Calculations on CoIr₃Nb₂ (C2/m) with HSE06 hybrid DFT (remark: doubtful: the cell and its end members may not have kept one structure) yield an excess enthalpy over a mechanical mixture of Fd3̄m NbCo₂ and Fd3̄m NbIr₂ of -255.3 meV per atom.

With r2SCAN meta-GGA, we obtain for Co₅Ir₃Nb₄ (P2/m) (remark: doubtful: the cell and its end members may not have kept one structure) an excess enthalpy over a mechanical mixture of Fd3̄m NbCo₂ and Fd3̄m NbIr₂ of -164.6 meV per atom.